First-principles data

TASK on r2SCAN geometries predicts that 3C-SiC (space group F-43m) doped with 1.8×10²¹ cm⁻³ Sb occupying 3.7% of the Si sites (periodic array of neutral dopants, at the undoped r2SCAN lattice, no spin-orbit coupling) (remark: not checked against measurements) has a Fermi level above the conduction band edge (undoped host with as many electrons in jellium) of 0.766 eV.